First-principles data

Within r2SCAN+rVV10, SnGe3 (space group R-3m, no. 166) is found to have a calculated band gap of 0.00 eV.

ZrSnCl6 (space group R-3, no. 148) (+1.6% uniaxial strain along [0001], other dimensions held) was studied in DD-r2SCANH, where its calculated band gap equals 4.13 eV.

Within HSE06, NaLiRaSnSe4 (space group I-4) (+2.4% uniaxial strain along [001]) is found to have a calculated band gap of 2.91 eV.

Within PBEsol+DMFT, Sn3V (space group I4/mmm, no. 139) is found to have a calculated band gap of 0.00 eV.

Within HSE06, RbCdP (space group P4/nmm) is found to have a calculated band gap of 1.09 eV.

Within HSE12, Cs3RhF6 (space group R-3) is found to have a calculated band gap of 5.48 eV.

Within vdW-DF-C09, NbRuIrMo (space group Pmmm) is found to have a calculated band gap of 0.00 eV.

Within HSE06, Be2LiKSb2 (space group P-3m1, no. 164) (on the lattice of KLiBe2As2) is found to have a calculated band gap of 0.00 eV.

Within LDA, Cu3AgPd2 (space group P4/mmm, no. 123) is found to have a calculated band gap of 0.00 eV.

AuKRbAs (space group P21/m, no. 11) was studied in HSE06, where its calculated band gap equals 1.55 eV.

Within GW (G0W0 from r2SCAN), Ga2InP2As (space group I-4m2, no. 119) (at 1.5 GPa) is found to have a calculated band gap of 1.79 eV.

TiRb2Cl2I4 (space group C2/m, no. 12) was studied in DD-r2SCANH, where its calculated band gap equals 2.68 eV.

Within HISS, NiAs-type niobium(II) sulfide (space group P63/mmc, no. 194) (-1% uniaxial strain along [1-100]) is found to have a calculated band gap of 0.00 eV.

Within HSE06, Bi2Sr2O2S3 (space group C2/m, no. 12) is found to have a calculated band gap of 2.10 eV.

Within BLYP, Hf2PbCaO6 (space group Imm2, no. 44) (+1% biaxial strain in the (100) plane) is found to have a calculated band gap of 3.44 eV.

Within PBEsol, Al3CoTi2 (space group R-3m, no. 166) (at 2 GPa) is found to have a calculated band gap of 0.00 eV.

VHf2S3Te3 (space group P3m1, no. 156) was studied in rVV10, where its calculated band gap equals 0.00 eV.

SrCa2CuN (space group P4/mmm) was studied in HSE06, where its calculated band gap equals 0.00 eV.

Sr2AuN (space group R-3m) (on the lattice of Ca2AuN) was studied in HSE06, where its calculated band gap equals 0.73 eV.

Within revTPSS, CrC (chromium monocarbide) (space group Fm-3m, no. 225) (+1.6% biaxial strain in the (110) plane) is found to have a calculated band gap of 0.00 eV.

Within r2SCAN+D3(BJ)-ATM, Zn4BeS3Te2 (space group R3m, no. 160) (+2% biaxial strain in the (10-10) plane, other dimensions held) is found to have a calculated band gap of 0.80 eV.

Cs2Cd2SPo2 (space group C2/m) (+2% uniaxial strain along [001]) was studied in B1WC, where its calculated band gap equals 1.77 eV.

Within M11, Ga6Se5S (space group P3m1, no. 156) (+2.4% uniaxial strain along [1-100], other dimensions held) is found to have a calculated band gap of 5.92 eV.

Within LMBJ, GeCO2Cl (space group C2/m, no. 12) (on the lattice of PbCO2Cl) is found to have a calculated band gap of 3.25 eV.

PdB (space group P4/nmm, no. 129) was studied in TM, where its calculated band gap equals 0.00 eV.

Pb3SnC2Ge2 (space group Pmm2, no. 25) (+1.6% biaxial strain in the (001) plane) was studied in optB88-vdW, where its calculated band gap equals 0.00 eV.

Lu3S4 (space group C2/m) was studied in HSE06, where its calculated band gap equals 0.00 eV.

VCa2O3 (space group Immm, no. 71) (-0.8% uniaxial strain along [010]) was studied in HISS, where its calculated band gap equals 4.57 eV.

Within HSE06, K2CuCl (space group Cmcm) (on the lattice of K2CuBr) is found to have a calculated band gap of 0.00 eV.

Within LDA, Y2Si3N6 (space group C2/m, no. 12) is found to have a calculated band gap of 1.96 eV.

Within HSE06, Ni2As (space group Immm, no. 71) is found to have a calculated band gap of 0.00 eV.

NaScS2 (space group P-3m1) was studied in LC-ωPBE, where its calculated band gap equals 7.63 eV.